First-principles data

r2SCAN meta-GGA predicts that Sr7AgPd8F48 (space group P-1) has a volume of 14.7 Å³ per atom.
G0W0@r2SCAN gives BaThS3 (space group Pnma) (start: r²SCAN) a least direct gap by G0W0 from r2SCAN of 2.78 eV and an excess of the least direct gap over the band gap by G0W0 from r2SCAN of 0.00 eV.